Simulation summary

Crystal; Space group; System; Theory; Remark; Result
single Ag adatom on monolayer WSe₂ under 3% of biaxial tension; -; -; transition-state theory on PBEsol with r²SCAN+rVV10's prefactor; "the same calculation in r2SCAN+rVV10 missed its lab check on barriers; only a scale, as the barrier is under 3 kT"; "hop frequency per pathway in the easiest direction at 100 °C 7e+10 s⁻¹; hop frequency per pathway in the easiest direction at 250 °C 1.4e+11 s⁻¹; hop frequency per pathway in the easiest direction at 400 °C 2.1e+11 s⁻¹"
amorphous multicomponent oxide with In, Ga and Zn cations in a mole ratio of 10:1:1; -; "In atom (bonded to 5 O; 3.01 Å from the defect) at an O vacancy holding one H (charge -1; as H on metal; the missing O was bonded to 3 In and 1 Ga; nearest metals In at 1.8 Å, Ga at 1.9 Å, In at 2.4 Å, In at 2.8 Å and In at 3.4 Å)"; LAK on r²SCAN geometries; "such values missed their lab check, which had only other elements; a learned potential made the glass; it may ionize in a larger cell; metals trap two of the electrons, and in HSE06 such forms are almost never as stable as charge +1"; ¹¹⁵In nuclear quadrupole coupling constant (C_Q) -162 MHz
AlH2(hfac) adsorbed on Al/Cu-terminated η2-CuAl(001) (axes b < c < a); -; hfac: hexafluoroacetylacetonate; rev-vdW-DF2; -; "max. Al-O bond length (adsorbate) 1.97 Å; max. O-C bond length (adsorbate) 1.45 Å; longest C–C bond in the adsorbed species 1.52 Å; max. C-F bond length (adsorbate) 1.37 Å"
zircon (ZrSiO₄); -; N atom occupying an O lattice site, net spin 1 μB at charge +2 and 0 μB at charge +1, in a metastable form at charge +2; DD-r²SCAN; "one charge is never the lowest (negative U); the same atoms are lower as another defect"; "transition level ε(+2/+1) measured from the VBM 1.70 eV; transition level ε(+2/+1) measured down from the CBM 5.98 eV"
antimony atom replacing selenium in a free-standing GaSe monolayer; -; -; r²SCAN+rVV10; -; favoured charge state q for EF in the middle of the gap -1 e
HfO₂(-111) (monoclinic, hydroxylated, 2.3 terminal OH nm⁻² + 2.3 bridging OH nm⁻²); -; "N atom (in C10H24N3W; bonded to 2 C and W, and to Hf of the surface) of the adsorbed product of the step O-H* + W(NtBu)2(NMe2)2 → O-W(NtBu)2(NMe2)* + HNMe2, coverage 0.76 per nm²"; r²SCAN ΔSCF on r²SCAN+rVV10 geometries; "its lab check passed, but had no case like this; the product may have lower forms"; N 1s binding energy (referenced to the vacuum level of the adsorbate-free surface, calibrated to one measured line) 403.41 eV
amorphous multicomponent oxide with In, Ga and Zn cations in a mole ratio of 3:1:1; -; "Zn atom (bonded to 3 O and 1 H; to 4 O without the defect; 1.82 Å from the defect) at an O vacancy holding one H (charge +1; as H on metal; the missing O was bonded to 2 In and 2 Zn; nearest metals Zn at 1.9 Å, Zn at 1.9 Å, In at 2.1 Å, In at 2.5 Å and Zn at 3.7 Å)"; HSE06 on r²SCAN geometries; "such values missed their lab check; a learned potential made the glass"; ⁶⁷Zn quadrupole coupling C_Q (eQV_zz/h) 29.0 MHz
aqueous Si-O bond cleavage by F⁻ in the silylated oxide or low-k film cluster model SiH(CH₃)₂-OSiH₃; -; 3 further explicit waters, etchant at 1 mol/L, associative path; LC-ωPBE-D3(BJ)/SMD//B3LYP-D4; this method missed its lab check; "maximum Gibbs energy rise from the reactants or any minimum to a later transition state at 25 °C 78.6 kJ mol⁻¹; log₁₀(k_TST/s⁻¹) per bond (25 °C, [etchant] = 1 M) -1.0"
β-Si₃N₄(10-10) with surface densities of 4.5 nm⁻² for NH₂ and 4.5 nm⁻² for NH; -; band of the N-H stretch of hydrogen-bonded NH bonded to Hf and Si (one mode per cell) at the reacting site after the step N-H* + HfCl4 → N-HfCl3* + HCl, 1.3 nm² cell; r²SCAN+rVV10; "such values missed their lab check in r2SCAN+rVV10; the product may have lower forms; rough for a hydrogen-bonded group"; fundamental frequency in the Morse oscillator model 3225 cm^-1
0.25 ML O(fcc)/Ir(111)-(2×2); -; Si atom (bonded to 3 H and N) of intact adsorbed SiH3(NMe2), coverage 0.98 per nm²; r²SCAN ΔSCF on r²SCAN+rVV10 geometries; "not checked against measurements; at best metastable, as a reacted form is lower"; "core-level Si 2p3/2 binding-energy shift (relative to Si bonded to 3 H and N in gaseous SiH3(NMe2), after adding the adsorbate-free surface's work function) -0.39 eV; initial-state part of the Si 2p3/2 shift (relative to Si bonded to 3 H and N in gaseous SiH3(NMe2), after adding the adsorbate-free surface's work function) 1.73 eV; final-state (screening) part of the Si 2p3/2 shift (relative to Si bonded to 3 H and N in gaseous SiH3(NMe2), after adding the adsorbate-free surface's work function) -2.12 eV"
heavily P-doped ZnO (P6₃mc) at a doping level of 5.9×10²⁰ cm⁻³ (1.39% of Zn replaced); -; periodic array of neutral dopants, at the undoped r2SCAN lattice, site symmetry 3m, no spin-orbit coupling; LAK on r²SCAN geometries; not checked against measurements; number of delocalised electrons contributed per dopant 3
m-zirconium oxide; -; Ti atom occupying a Zr lattice site, net spin 1 μB at charge -1 and 2 μB at charge -2; HISS; this method missed its lab check; "transition level ε(-1/-2) measured from the VBM 5.72 eV; transition level ε(-1/-2) measured down from the CBM 0.42 eV"
InGaZnO4; P2/m; Ga on Zn's site next to Zn on Ga's site, with its cations ordered, net spin 1 μB at charge +1 and 0 μB at charge 0, in a metastable form at charge 0; HISS; such values missed their lab check; emission linewidth at 0 K for electron capture by the +1 charge state 0.53 eV
interstitial oxygen near the interfaces of a ZrO₂/SiO₂ bilayer dielectric on Si(001); -; 0.9 Å into the amorphous SiO2 from interface 1, the upper (001) face of Si against SiO2, bonded to 2 Si at charge +1, bonded to 2 Si at charge -2, Fermi level at the VBM of Si, against O2 molecules; HISS; "one site in one model; its rebonding leaves an atom further out short of a bond; the defect moves or rebonds away from this site; not converged with the cell's size; not checked against measurements"; "formation energy of the defect with charge q = +1 -1.44 eV; formation energy of the defect with charge q = 0 -1.18 eV; formation energy of the defect with charge q = -1 -0.29 eV"
a W vacancy near the interface of amorphous HfO2 on monolayer WSe2; -; 3.2 Å into the monolayer WSe2 from interface 1, at a site bonded to 6 Se; HSE06+D3(BJ); "one site in one model; the carrier is trapped on other atoms nearby; the defect moves or rebonds away from this site; this method missed its lab check; includes rebonding"; mass-weighted displacement ΔQ between charge states +1 and -1 18.5 amu^½ Å
TiSi₂ (titanium disilicide); Cmcm; Be diffusing by the vacancy mechanism, on Si's site, paired with a vacancy of Si, axes a < c < b; r2SCAN; -; "Q_Bader(Be), lowest-energy state 0.93 e; μ(Be) in the lowest-energy state 0 Bohr magnetons; defect relaxation volume in the ground state -6.3 Å3; minimum Be-Si distance in the ground state 2.23 Å; minimum Be-Ti distance in the ground state 2.58 Å"